With PBEsol ΔSCF on r²SCAN geometries, we obtain for the (V$_{O}$–V$_{O}$) defect complex in alpha-BeO (charge +2, atom: Be with 3 O at 1.59 to 2.06 Å and 1 Be at 2.25 Å, 1.4 Å from the defect) (remark: such values missed their lab check, which had only other elements) a Be 1s core-level shift relative to the perfect crystal of 1.02 eV.